{"compound": "substrate-free (101̄0) slab of 4 cation planes cut from hexagonal La₂O₃ (space group P-3m1)", "system": "indexing cell 3.9 × 3.9 × 6.1 Å, surface cell 2×1, H₂O coverage per face: 2 per 48 Å²", "method": "PBEsol on r2SCAN+rVV10 geometries", "remark": "the same calculation in r2SCAN+rVV10 missed its lab check; the bare film is only metastable", "energy change from the bare film (per H2O taken up, negative if favorable) [eV]": -2.030}
{"compound": "free-standing (011) slab of polar orthorhombic (Pca21) HfO₂ with 8 cation layers", "system": "[001] polar axis, 1×2 in-plane supercell, 1 extra O²⁻ on the positive surface and 1 missing from the negative surface per 74 Å²", "method": "r2SCAN on r2SCAN+rVV10 geometries", "remark": "not checked against measurements; the bare film is only metastable", "energy change from the bare film (per pair of charges put on the faces, negative if favorable) [eV]": -1.455}
{"compound": "a free-standing (101) film of 8 cation layers cut from polar orthorhombic (Pca21) Hf0.5Zr0.5O2", "system": "polar axis c, Hf and Zr in alternate planes, with 1 HF taken up on each face per 37 Å² cell", "method": "HSE06 on r2SCAN+rVV10 geometries", "remark": "not checked against measurements; includes the effect of the field from its faces' net charge; the bare film is only metastable; it may have no barrier to the lower form; only metastable", "energy change from the bare film (per HF taken up, negative if favorable) [eV]": -2.803}
{"compound": "free-standing (011) slab of polar orthorhombic (Pca21) ZrO₂ with 8 cation layers", "system": "P along c, 1 F⁻ added to the P+ surface and 1 H⁺ to the P− surface per 38 Å²", "method": "HSE06 on r2SCAN+rVV10 geometries", "remark": "not checked against measurements; the bare film is only metastable", "energy change from the bare film (per pair of charges put on the faces, taking up HF, negative if favorable) [eV]": -3.059}
{"compound": "freestanding (0001)-oriented film of wurtzite AlN (P63mc, 6 cation layers thick)", "system": "2×2 supercell, 1 NH₂⁻ adsorbed on the positive surface and as many H⁺ on the negative surface per 33 Å² cell", "method": "r2SCAN on r2SCAN+rVV10 geometries", "remark": "not checked against measurements; unsure, as the film's gap is nearly or fully closed in r2SCAN+rVV10; without spin, though a triplet is lower in r2SCAN+rVV10; includes the effect of the field from its faces' net charge; the bare film is only metastable; it may have no barrier to the lower form; only metastable", "energy change from the bare film (per pair of charges put on the faces, taking up NH3, negative if favorable) [eV]": -5.321}
{"compound": "freestanding (001)-oriented film of θ-phase Al₂O₃ (C2/m, 6 cation layers thick)", "system": "indexing cell 11.8 × 2.9 × 5.6 Å, surface cell 2×1, HCl coverage per face: 2 per 34 Å²", "method": "r2SCAN on r2SCAN+rVV10 geometries", "remark": "not checked against measurements", "energy change from the bare film (per HCl taken up, negative if favorable) [eV]": -2.184}